Simulation summary

atomic H adsorbed on Si-terminated CoSi2(111) precovered with 1.3 iPr-amd per nm², 1.49 nm² cell, iPr-amd: N,N'-diisopropylacetamidinate by optB88-vdW//rev-vdW-DF2 (remark: the same calculation in rev-vdW-DF2 missed its lab check on clean surfaces; the clean surface's cell may differ in width) => change in adsorption energy from the clean surface (positive if weaker) 0.00 eV
Si2Cl6 adsorbed on Co/Si-terminated CoSi(100) precovered with 2.6 Me-amd per nm², 1.56 nm² cell, Me-amd: N,N'-dimethylacetamidinate by r²SCAN+rVV10//rev-vdW-DF2 (remark: the same calculation in rev-vdW-DF2 missed its lab check on clean surfaces; an adsorbed state may be short-lived; the slab's lower magnetic state isn't used; the clean surface's cell may differ in width) => change in adsorption energy from the clean surface (positive if weaker) 0.38 eV